First-principles data

5-atom Ta cluster on the bare, p(2×2)-reconstructed Si(100) surface with buckled dimers, most stable cluster geometry obtained, surface reaction not included by r2SCAN+rVV10 (remark: this method missed its lab check; an atom lies within the surface; a larger cell may hold a lower, longer shape; rests on an intact structure that is metastable against reacting with the surface) => energy per atom relative to the bulk metal 1.14 eV, binding energy per atom against free atoms (positive if bound) 7.17 eV, energy to split into adsorbed clusters of 3 and 2 atoms 1.60 eV
a 3-atom Pt cluster on TiN(111), with a full layer of O in the places of the next N, lowest form found, unreacted with the surface by RPBE (remark: the same calculation in r2SCAN+rVV10 missed its lab check; a much lower form may have been missed; rests on an intact structure that is metastable against reacting with the surface; a cluster reacted with the surface in this method; an idealized termination) => energy per atom relative to the bulk metal 2.23 eV, binding energy per atom against free atoms (positive if bound) 2.60 eV